r2SCAN predicts that CuHoPbSe3 in #62 has an electron occupation of the 4p subshell per selenium atom of 4.7 and a Se 4p-band center vs. VBM (occupied states) of -2.79 eV.
r2SCAN predicts that Os2CeLaP2O2 in #99 has an electron occupation of the 2p subshell per oxygen atom of 4.7 and an O 2p-band center vs. EF (occupied states) of -4.33 eV.
r2SCAN predicts that GaCr3C in #221 has an electron occupation of the 3d subshell per chromium atom of 5.0, a Cr 3d-band center vs. EF (occupied states) of -2.34 eV, an electron occupation of the 4s subshell per gallium atom of 1.2, a Ga 4s-band center vs. EF (occupied states) of -7.31 eV, an electron occupation of the 4p subshell per gallium atom of 2.4 and a Ga 4p-band center vs. EF (occupied states) of -3.06 eV.
r2SCAN predicts that Al5Ir2Ca in #71 has an electron occupation of the 5d subshell per iridium atom of 8.3, an Ir 5d-band center vs. EF (occupied states) of -3.24 eV, an electron occupation of the 3p subshell per aluminum atom of 2.2 and an Al 3p-band center vs. EF (occupied states) of -3.68 eV.